DFT results

| compound | system | theory | remark | result |
|---|---|---|---|---|
| pristine TiN(100) | inhibitor layer of phenol (bound by phenol → C6H5O* + ½ H2), 1.78 nm² surface unit cell | rev-vdW-DF2//r2SCAN+rVV10 | r2SCAN+rVV10 missed its lab check on layers' densities and losses; its electronic state is in doubt | reaction energy per added molecule from 0 to 0.6 per nm² -1.63 eV |
| amorphous Al2O3 with 7.2 OH per nm² | reaction [C6H5N]H* + InMe3 → [C6H5N]InMe2* + CH4 (InMe3 = trimethylindium) at a full inhibitor layer of aniline (bound by aniline + OH* → C6H6N* + H2O; 4.5 per nm²), less one molecule per cell,, 1.11 nm² cell, gas at 10 Pa | transition-state theory on optB88-vdW//r2SCAN+rVV10 | not checked against measurements; one patch of a glass that a learned potential made; the slab has a lower form; with estimated vibrations | log10 of net reaction events per site per second at 150 °C, disregarding competing reactions -5.1; log10 of net reaction events per site per second at 250 °C, disregarding competing reactions -4.5; log10 of net reaction events per site per second at 350 °C, disregarding competing reactions -4.1 |
| clean amorphous HfO₂ | tetrakis(dimethylamido)hafnium adsorbed on a full inhibitor layer of aniline (bound by aniline → C6H6N* + H*; 1.7 per nm²), 1.19 nm² surface unit cell | transition-state theory on HSE06-D3(BJ)//r2SCAN+rVV10 | not checked against measurements; one patch of a glass that a learned potential made; with estimated vibrations | Arrhenius E_a for molecular desorption at 250 °C 1.78 eV; log10[k_des,mol (s⁻¹)] at 150 °C 1.8; log10[k_des,mol (s⁻¹)] at 250 °C 5.9; log10[k_des,mol (s⁻¹)] at 350 °C 8.6 |
| clean (110) facet of W | reaction AlEt3 → C6H14Al* + H* (by C-H scission; AlEt3 = triethylaluminium) at a full inhibitor layer of butanethiol (bound by BuSH → C4H9S* + ½ H2; 6.1 per nm²), less one molecule per cell,, supercell area 1.48 nm², p_gas = 10 Pa | transition-state theory on optB88-vdW//r2SCAN+rVV10 | not checked against measurements; assumes that the H is carried off; from a constrained structure, not a true saddle; its electronic state is in doubt; the inhibitors move aside, over an unknown barrier; the reference layer relaxed to a lower form; the top may be a constrained point on the way into the layer; with estimated vibrations | log10 of net reaction events per site per second at 150 °C, disregarding competing reactions -11.6; log10 of net reaction events per site per second at 250 °C, disregarding competing reactions -10.0; log10 of net reaction events per site per second at 350 °C, disregarding competing reactions -8.9 |
| clean (111) facet of Cu | (ethylcyclopentadienyl)(pyrrolyl)ruthenium adsorbed on a full inhibitor layer of butanethiol (bound by BuSH → C4H9S* + ½ H2; 6.1 per nm²), 1.48 nm² surface unit cell | rev-vdW-DF2//r2SCAN+rVV10 | not checked against measurements | molecular adsorption energy (negative if bound) -0.37 eV |
| NH₂-functionalized α-cristobalite SiO₂(101) (4.9 groups nm⁻²) | reaction N-H* + Hf(MeCp)2Me(OMe) → N-Hf(MeCp)2Me* + MeOH (Hf(MeCp)2Me(OMe) = methoxo(methyl)bis(methylcyclopentadienyl)hafnium), 1.63 nm² surface unit cell | optB88-vdW//r2SCAN+rVV10 | not checked against measurements; the slab has a lower form; the surface is metastable, as it has a lower form | reaction energy between isolated reactants and isolated products 0.08 eV |
| Si₀.₅Ge₀.₅(100)-(2×1) with the dangling bond of each dimer atom saturated by one Cl | reaction Cl* + PH2(tBu) → H* + PH(tBu)Cl (PH2(tBu) = (tert-butyl)phosphine), 1.22 nm² surface unit cell | rev-vdW-DF2//r2SCAN+rVV10 | not checked against measurements; one random arrangement of the alloy | adsorbed-product state energy with respect to the isolated reactants 0.00 eV; reaction energy between isolated reactants and isolated products 0.40 eV; E_des of the gaseous product 0.40 eV |
| amorphous MoO₃, OH coverage 4.1 nm⁻² (native MoOx model) | reaction O-H* + MoO2Cl2 → O-MoO2Cl* + HCl at a full inhibitor layer of pyridine (bound by pyridine → C5H4N* + H*; 2.0 per nm²), less one molecule per cell,, 1.46 nm² surface unit cell | rev-vdW-DF2//r2SCAN+rVV10 | not checked against measurements; one patch of a glass that a learned potential made | reaction energy between isolated reactants and isolated products -0.57 eV |
| amorphous WO3 with 4.1 OH per nm² (a model of tungsten's native oxide), carrying the product of O-H* + Ru(dmpd)2 → O-Ru(dmpd)* + Hdmpd | reaction Ru(dmpd)* + H2 → RuH(dmpd)* + H* (with that H on an atom that held the fragment), 1.46 nm² surface unit cell | optB88-vdW//r2SCAN+rVV10 | not checked against measurements; an unconfirmed saddle; one patch of a glass that a learned potential made; the path was followed in a higher electronic state; the precursor's own reaction is doubtful | energy barrier with respect to the adsorbed state 1.49 eV; transition-state energy relative to the separated reactants 1.08 eV |
| clean (0001) facet of Ru | reaction RuO4 → RuO4* (between the inhibitors) at a full inhibitor layer of 1-octanethiol (bound by OctSH → C8H17S* + ½ H2; 5.7 per nm²), 1.57 nm² surface unit cell | r2SCAN+rVV10 | not checked against measurements; the inhibitors move aside, over an unknown barrier; the top may be a constrained point on the way into the layer | transition-state energy relative to the separated reactants -0.18 eV |
| bare Mo(110) | tricarbonyl(trimethylenemethane)ruthenium adsorbed, 1.12 nm² cell | r2SCAN+rVV10 | the adsorbed molecule has a nearly broken bond | closest approach of the molecule's Ru to any surface Mo atom 2.58 Å |
| clean (111) facet of Rh | reaction RuO4 → RuO3* + O*, 0.99 nm² surface unit cell | r2SCAN+rVV10 | not checked against measurements; r2SCAN+rVV10's magnetism here may be an artefact | annealed-surface reaction energy, separated reactants to adsorbed products -4.35 eV |
| β-Si₃N₄(0001) with 6.0 Si-H/nm² and 6.0 NH/nm² | reaction Si-H* + Ru(dmbd)(CO)3 → Si-Ru(CO)3(dmbd·H)* (Ru(dmbd)(CO)3 = tricarbonyl(2,3-dimethylbutadiene)ruthenium), supercell area 1.50 nm², p_gas = 10 Pa | transition-state theory on r2SCAN+rVV10 | this method missed its lab check on sticking probabilities; with estimated vibrations | log10 A (s⁻¹), reaction from the adsorbed state, 250 °C 13.3; log10[k(250 °C)/s⁻¹] for the adsorbed precursor state reacting -5.7 |